Simulation summary

crystal  symmetry  method  result
orthorhombic Bi4Ti3O12  Aea2  DFT-r2SCAN  C44 15.5 GPa; C55 66.1 GPa; C66 49.9 GPa
YSc2InO  P4/mmm  DFT-r2SCAN  CIELAB lightness 78; CIE a* 1; CIELAB yellow-blue coordinate b* 0.00; C* value in CIELAB color space 1